orthorhombic MnSe (manganese(II) selenide) (space group Pmm2, no. 25), Mn-site Ga (Ga_Mn) (7-fold site), 1 of 12 replaced by HSE06 (remark: doubtful: it includes the strain energy of another functional's geometry) -> substitution energy 2.39 eV
Y6CSe5 (space group C2/m), (010) surface, 17.8 Å film by PBEsol -> electronic density of states near the Fermi level (within about 0.2 eV) 0.523 states/eV per atom
Hf2CoSn (space group P21/m), (100) surface, 16.3 Å film by PBEsol -> specific surface energy 1.43 J/m²
LiLuF4 (space group I41/a) by WC -> volume 11.6 Å³/atom
cubic RaSrHfSnO6 (space group F-43m, no. 216), Ra-site La (La_Ra), 1 of 4 replaced by HSE06 (remark: doubtful: it includes the strain energy of another functional's geometry) -> substitution energy 1.20 eV
monoclinic Ca2VO3 (space group C2/m, no. 12), neutral Ca vacancy (Vac_Ca), 48 atoms per supercell, pure elements as reference by optB88-vdW (remark: doubtful: it includes the strain energy of another functional's geometry) -> E_f 2.83 eV
rhombohedral InSnSb (space group R3m, no. 160) by PBEsol -> formation enthalpy 0.00 eV per atom
Ca2Zn2As3 (space group P-1), neutral Ca vacancy (6-fold site), 28-atom cell, from the pure elements by PBEsol -> E_f 3.53 eV
orthorhombic Ta2VMn2Co (space group Cmcm, no. 63) by SevenNet-0 (machine-learned potential) -> polycrystalline shear wave velocity 1.716 km s⁻¹, θD from elastic constants 243.1 K
AgAu2InSb2 (space group P-4m2) by r2SCAN -> cell parameter a 4.650 Å, unit cell dimension c 6.615 Å
cubic IrPdCuGa(110) surface (space group F-43m, no. 216), 6.3 Å thick film by HISS -> work function φ 5.06 eV
trigonal SrCa3Cu4(11-20) surface (space group P3m1, no. 156), 8.3 Å thick film by PBEsol -> theoretical band gap 0.00 eV
cubic LiScIrSb (space group F-43m, no. 216) by vdW-DF-C09 (remark: doubtful: it includes the strain energy of another functional's geometry) -> formation enthalpy -0.78 eV per atom
orthorhombic Ti3TaNb2GeSi2 (space group Amm2, no. 38) by r2SCAN -> electronic density of states near the Fermi level (within about 0.4 eV) 0.736 states/eV per atom, Hill shear modulus 91.75 GPa, modulus of elasticity (Hill average) 234.9 GPa, excess enthalpy over a mechanical mixture of P-62m Ti3Nb3GeSi2 and P-62m Ti3Ta3GeSi2 -0.148 meV/atom, Poisson's ratio (Voigt–Reuss–Hill average) 0.280, polycrystalline longitudinal sound velocity 6.381 km s⁻¹
tetragonal MgMo2Si2 (space group P4/mbm, no. 127) by PET-OMAD-S (machine-learned potential) -> Hill shear modulus 111.0 GPa, modulus of elasticity (Hill average) 274.7 GPa, single-crystal elastic constant C11 292.7 GPa, single-crystal elastic constant C12 108.8 GPa, single-crystal elastic constant C13 106.3 GPa, single-crystal elastic constant C33 339.4 GPa
orthorhombic Zr3GeN (space group Cmcm, no. 63), Zr-site Mo (Mo_Zr) (14-fold site), 1 of 18 replaced by r²SCAN+SOC -> electronic density of states near the Fermi level (within about 0.4 eV) 0.422 states/eV per atom
WAlO4 (space group C2/m), (110) surface, 9.7 Å film by r²SCAN+rVV10 -> electron affinity (EA) 4.27 eV
Ag3AsS4 (space group Pmn21), Ir substituting for As, 1 in 4 by GW (G0W0 from HSE06) (remark: doubtful) -> theoretical max. energy gap near EF 1.302 eV, theoretical electronic gap between occupied and empty levels 1.302 eV
tetragonal Cr2Pd9Zn (space group P4/mmm, no. 123) by r2SCAN (remark: not the ground state) -> electronic density of states near the Fermi level (within about 0.4 eV) 1.078 states/eV per atom, spin polarization around the Fermi energy 35.89 %, maximum local spin moment 3.313 Bohr magnetons
CuF3 (space group P6322), neutral Cu vacancy, 24-atom cell by r2SCAN -> average outward displacement of the defect's nearest neighbors 0.164 Å, maximum host-atom displacement 0.182 Å
monoclinic Zr5NbC5(100) surface (space group C2/m, no. 12), 9.8 Å thick film by HSE06 -> electronic density of states near the Fermi level (within about 0.2 eV) 0.293 states/eV per atom
tetragonal In3Sn (space group P4/mmm, no. 123), Sn-site Pb (Pb_Sn), 1 of 8 replaced by HSE06 -> electronic density of states near the Fermi level (within about 0.4 eV) 0.453 states/eV per atom
tetragonal RhNi3Al4(110) surface (space group P4/mmm, no. 123), 4.1 Å thick film by r²SCAN+rVV10 (remark: doubtful) -> electronic density of states near the Fermi level (within about 0.2 eV) 0.674 states/eV per atom
monoclinic MgRh3B (space group C2, no. 5), Mg-site Cd (Cd_Mg), 1 of 6 replaced by HSE06 -> electronic density of states near the Fermi level (within about 0.4 eV) 0.514 states/eV per atom
rhombohedral Sc4HfAl2 (space group R-3m, no. 166) by PET-OMAD-S (machine-learned potential) -> bulk modulus B0 73 GPa
cubic Zr4Au4Al3Ga (space group P-43m, no. 215) by r²SCAN+D3(BJ)-ATM (remark: doubtful) -> one-third of the trace of the high-frequency dielectric tensor 19.60, orientationally averaged refractive index in the long-wavelength limit 4.427
hexagonal Sc5Si3 (space group P63/mcm, no. 193), Si-site Ni (Ni_Si), 1 of 12 replaced by PET-OMat-S (machine-learned potential) -> substitution energy 1.48 eV
YAsTe (space group P4/nmm) by AM05 -> electronic density of states near the Fermi level (within about 0.4 eV) 0.338 states/eV per atom
trigonal SrSn2Se3(10-10) surface (space group P-3m1, no. 164), 14.8 Å thick film by PBEsol -> electron affinity (EA) 4.13 eV
trigonal HfSnS3Se (space group P3m1, no. 156), S-site Sb (Sb_S) (site 4 of 6), 1 of 18 replaced by BEEF-vdW (remark: doubtful: the moment doesn't fit the electron count, so bands are partly filled on this k-mesh) -> total spin magnetic moment of the cell 0.751 Bohr magnetons, maximum local spin moment 0.122 Bohr magnetons
beta-molybdenum digermanide, Mo-site Pb (Pb_Mo), x_Pb = 20% by r²SCAN+SOC -> electronic density of states near the Fermi level (within about 0.4 eV) 0.413 states/eV per atom
tetragonal Co3Cu4Al7 (space group P4/mmm, no. 123) by LDA -> electronic density of states near the Fermi level (within about 0.4 eV) 0.389 states/eV per atom, spin polarization around the Fermi energy -0.19 %, maximum local spin moment 0.323 Bohr magnetons